Simulation summary

Calculations on cubic AlMnRh2(110) (Fm-3m) (film 6.3 angstroms in thickness) with GGA-PBEsol yield a density of states within about 0.2 eV of the Fermi energy of 0.833 states/eV per atom and a maximum atom-resolved spin moment of 3.810 μ_B.

Calculations on the point defect I_Te in tetragonal Cu4MnTe4 (I-42m) (site fraction 1/16) with r2SCAN meta-GGA yield a density of states within about 0.4 eV of the Fermi energy of 0.434 states/eV per atom, a spin polarization near EF of 28.38 %, a total magnetization of the cell of 15.1 μ_B and a maximum atom-resolved spin moment of 4.202 μ_B.

With DFT-LDA, we obtain for orthorhombic As2BaCaCd(100) (Cmc2_1) (film 8.8 angstroms in thickness) (remark: doubtful: it includes the strain energy of another functional's geometry) a surface energy σ of 0.9 J/m^2.

With DSH, we obtain for the point defect Pd_Cu (site 1 of 2) in enargite-type Cu3PS4 (site fraction 1/12) (remark: doubtful) a computed widest band gap in the vicinity of the Fermi level of 1.514 eV.

With r2SCAN meta-GGA, we obtain for a neutral Nb-on-Al antisite (next to 4 Al, 2 Nb and 6 Ti) in Ti2NbCo2Al3 (Pmm2) (32-atom cell) a mean outward displacement of first-shell atoms from the defect site of -0.002 Å and a max. displacement of host atoms of 0.077 Å.

With PET-MAD-S 1.6 (machine-learned potential), we obtain for monoclinic Ba4Br5Sb(010) (C2/m) (film 9.8 angstroms in thickness) a surface energy σ of 0.3 J/m^2.

With HSE06 hybrid DFT, we obtain for rhombohedral CoGa4Ru2Sc (R-3m) a computed electronic band gap of 0.0 eV.

With MACE-MPA-0 (machine-learned potential), we obtain for tetragonal CrN5Nb2Ta2 (I4mm) (remark: not the ground state) an E_form of -0.9 eV per atom.

Calculations on monoclinic CuSbSe3Sn(010) (P2_1/m) (film 8.0 angstroms in thickness) with HSE06 hybrid DFT yield a computed electronic band gap of 1.0 eV.

Calculations on the point defect V_Te⁰ (site 6 of 8) in a sheet of PdTe8TiZr2 (supercell size: 36 atoms, reference: pure elements) with GGA-PBEsol yield a defect formation enthalpy ΔHf of 2.3 eV.

Calculations on tetragonal AgCuZn2(100) (I-4m2) (film 3.7 angstroms in thickness) with GGA-PBEsol yield an electron work function of 4.3 eV.

Calculations on Ni6In2Sn3Sb (Pmm2) with PBEsol+DMFT yield a largest long-lived d-shell local moment in the paramagnetic state of 0.058 μ_B, a largest instantaneous d-shell magnetic moment of 0.965 μ_B and a quasiparticle mass enhancement factor m*/mb of 1.218.

With N12, we obtain for the point defect Pb_V in A15 IrV3 (site fraction 1/24) (remark: doubtful: it includes the strain energy of another functional's geometry) an energy of substitution of 2.5 eV.

Calculations on Sn substituting for Ge (next to 6 Ni and 3 Pd) in PdNiGe (P31m) (1 in 9) with DFT-LDA (remark: doubtful: it includes the strain energy of another functional's geometry) yield an energy of substitution of 1.0 eV.

Calculations on the point defect Co_V in A15 PdV3 (site fraction 1/24) with GGA-PBEsol yield an energy of substitution of 0.2 eV.

Calculations on tetragonal Au2Zr(110) (I4/mmm) (film 5.0 angstroms in thickness) with r2SCAN meta-GGA yield an electron work function of 4.3 eV.

With vdW-DF-cx, we obtain for orthorhombic P2W (Cmc2_1) a density of states within about 0.4 eV of the Fermi energy of 0.184 states/eV per atom.

Calculations on the point defect C_N (next to 3 Ti and 3 Zr) in rhombohedral N4Ti2VZr (R-3m) (site fraction 1/16) with r2SCAN+D3(BJ)-ATM yield a density of states within about 0.4 eV of the Fermi energy of 0.425 states/eV per atom.

With r2SCAN meta-GGA, we obtain for Rh substituting for Ru in Na4RuH6 (R-3c) (1 in 4) a cell length a of 9.071 Å, a unit-cell parameter c of 11.31 Å, an average bond length at the dopant site (6 nearest neighbors) of 1.707 Å and a lattice volume change on a per-atom basis of 1.017 %.

Calculations on a freestanding sheet of monoclinic HfScTe4 (P2/m) (1L) with r2SCAN+D3(BJ) yield a density of states within about 0.2 eV of the Fermi energy of 0.310 states/eV per atom.

Calculations on cubic AuCuHfIn(110) (F-43m) (film 9.2 angstroms in thickness) with PET-OMAD-S (machine-learned potential) yield a surface energy σ of 1.2 J/m^2.

Calculations on monoclinic Sb8Te3 (C2/m) with DFT-LDA yield a density of states within about 0.4 eV of the Fermi energy of 0.212 states/eV per atom.

Calculations on a neutral Al-on-Pt antisite in Ti2PtNiAl2 (P-6m2) (36-atom cell) with r2SCAN meta-GGA yield a mean outward displacement of first-shell atoms from the defect site of 0.019 Å and a max. displacement of host atoms of 0.128 Å.

Calculations on the point defect Nb_Sn in triclinic CdCu2Se3SnTe (P1) (site fraction 1/5) with BEEF-vdW (remark: doubtful: the moment doesn't fit the electron count, so bands are partly filled on this k-mesh) yield a computed energy separation between the highest filled and lowest empty states of 0.000 eV.